Q: What does HSE06 hybrid DFT give for the Si$_{\mathrm{i}}$ defect in zinc blende GaAs (remark: the guest may have taken a host atom's site)?
A: The nearest-neighbour Si–As distance, charge state 0 is 2.34 Å.